Crystal & Symmetry & Functional & Remark & Result \\
\hline
trigonal K1 Li1 Mg2 Sb2 & P-3m1 & HSEsol & - & calculated minimum vertical gap between the valence and conduction bands 2.09 eV; calculated electronic band gap E_g with SOC included 1.50 eV; mass density 3.41 g/cm³; energy above the convex hull of competing phases 57 meV atom⁻¹ \\
tetragonal O4 Tc1 Zr1 & P-42_1m & HSE & - & calculated minimum vertical gap between the valence and conduction bands 2.50 eV \\
trigonal Br3 Mg2 P1 Sn1 & P-3m1 & r2SCAN+rVV10 & - & E_f -1.2 eV atom⁻¹ \\
MoGeBi & Ama2 & r2SCAN+rVV10 & - & E_f 0.0 eV atom⁻¹ \\
orthorhombic C1 Ti3 & Fddd & r²SCAN & - & mass density 4.43 g/cm³; energy above the convex hull of competing phases 102 meV atom⁻¹; E_coh 5.88 eV atom⁻¹; electronic density of states at the Fermi level N(E_F) 0.70 per eV per atom \\
trigonal C1 S2 Zr2 & P-3m1 & r²SCAN & - & average volume per atom 19 Å3/atom \\
rhombohedral Co3 Cu1 Ni4 & R-3m & r²SCAN & - & shear modulus μ 99 GPa; elastic modulus (E) 257 GPa \\
Fe2(SO4)2(OH)2·7H2O & P1 & r2SCAN+U+rVV10 & - & bulk modulus B 30 GPa \\
hexagonal vanadium monoxide (VO) & P-6m2 & r2SCAN+U & - & net magnetization 0.0 μB/atom \\
orthorhombic N4 Si1 Ti2 & Pmma & r2SCAN+rVV10 & - & E_f -1.6 eV atom⁻¹ \\
FePb2Sb & C2/m & r2SCAN+rVV10 & the magnetic order is undecided & largest site-resolved magnetic moment 2.95 μB; J_s 0.28 T; abs(P(E_F)) 22 % \\
monoclinic Bi1 F5 Sn1 & Pc & r2SCAN+rVV10 & - & calculated minimum vertical gap between the valence and conduction bands 3.84 eV \\
orthorhombic O4 Si1 V2 & Pnma & derived from the RPA on the spins' coupling (on r2SCAN+U's orbitals) & - & RPA energy of the ferromagnetic state relative to the most stable antiparallel order 64 meV per magnetic atom \\
tetragonal Ga5 Ge2 & P4/mmm & r²SCAN & - & E_f 0.2 eV atom⁻¹ \\
triclinic Cl4 O1 V2 & P-1 & r2SCAN+U+rVV10 & - & largest site-resolved magnetic moment 2.41 μB; J_s 0.30 T; FM stabilisation energy against the most favourable competing order 11 meV per magnetic atom \\
tetragonal C4 Sc3 & P4/mmm & r²SCAN & - & E_f -0.6 eV atom⁻¹ \\